formula; symmetry; system; functional; remark; result
MgZn2N2; P-3m1; (11-20) surface, 5.0 Å film; HSE; -; ionisation energy 5.21 eV
Zr6Mn7; R-3m; -; GGA-PBEsol; -; volume 15.2 A^3/atom
MgPbTeSe; P-1; -; HSE; -; computed band gap 1.07 eV
PbClI; P3m1; 2D form, 3 ML; rev-vdW-DF2; doubtful; ionisation energy 6.40 eV
Tl2SeBr6; I4/m; neutral Se antisite on the Br site (Se_{Br}) (site 1 of 2), 36 atoms/cell; r²SCAN; -; "mean radial displacement of the defect's first coordination shell (positive outward) -0.254 Å; maximum host-atom displacement Δr_max 0.254 Å"
(11-20) RaWF6 surface; R-3m; 7.6 Å thick film; r²SCAN; -; "average distance from each atom to its closest neighbor 2.060 Å; film thickness t from the outermost nuclear positions 6.822 Å; shortest interatomic contact 1.917 Å"
PdSn; -; (110) slab, ~10 Å thick, outermost Sn replaced by Pb; HSE; -; computed band gap 0.00 eV
Si2SSe3; Cm; -; GW (G0W0@r2SCAN); -; "computed maximum gap around the Fermi energy 3.882 eV; computed energy gap between occupied and unoccupied states 3.882 eV"